Simulation summary

r2SCAN gives the (101) orthorhombic SrTcO$_3$ surface a surface energy of 1.4 J/m².

r2SCAN+rVV10 gives the (201) surface of Mg2AlO2(BO3) in Pbam a surface energy of 1.5 J/m².

r2SCAN+rVV10 predicts that a tetragonal Cs8I6Pd(321) slab in I4/mmm has a surface energy of 0.3 J/m².

r2SCAN predicts that the (0001) surface of hexagonal cesium niobium oxide (CsNb$_3$O$_6$) in P6$_3$/mcm, #193 (remark: may be polar) has a surface energy of 0.6 J/m².

r2SCAN+rVV10 gives the (211) surface of tetragonal zinc gold tin sulfide (ZnAu$_2$SnS$_4$) in I-4, #82 (remark: perhaps lowered by a distortion) a surface energy of 0.4 J/m².

r2SCAN gives the (100) surface of monoclinic Hf$_3$NiPt$_2$ intermetallic in C2/c, #15 (NSP calculation) a surface energy of 1.8 J/m².

r2SCAN gives the (010) surface of orthorhombic thallium tungsten oxide (TlW$_2$O$_6$) in Cmmm, #65 a surface energy of 0.2 J/m².

r2SCAN gives the (210) surface of cubic CoCuZnGa intermetallic in F-43m, #216 a surface energy of 1.6 J/m².

r2SCAN gives the (010) orthorhombic PtGe$_2$O$_6$ surface in Pbcn, #60 a surface energy of 1.6 J/m².

r2SCAN+rVV10 predicts that the (100) surface of monoclinic BaSrIr intermetallic in P2$_1$/m, #11 has a surface energy of 0.3 J/m².

r2SCAN gives the (10-11) surface of rhombohedral niobium vanadium manganese silicide (Nb$_{15}$VMn$_{15}$Si) in R3m, #160 (NSP calculation) a surface energy of 3.0 J/m².

r2SCAN+rVV10 predicts that the (021) orthorhombic LaCu$_3$SeS$_2$ surface in Pnma, #62 (remark: perhaps lowered by a distortion) has a surface energy of 0.7 J/m².

r2SCAN gives the (100) surface of orthorhombic lutetium molybdenum oxide (Lu$_2$Mo$_3$O$_{12}$) in Pbcn, #60 a surface energy of 0.4 J/m².

r2SCAN+rVV10 gives the (10-10) surface of trigonal mercury cadmium telluride (Hg$_4$CdTe$_5$) in P3m1, #156 a surface energy of 0.2 J/m².

r2SCAN gives the (111) surface of tetragonal FeCo$_5$Al$_4$ intermetallic in P4/mmm, #123 a surface energy of 2.5 J/m².

r2SCAN+rVV10 gives the (013) orthorhombic EuICl surface in Pmmn, #59 (remark: perhaps lowered by a distortion) a surface energy of 0.1 J/m².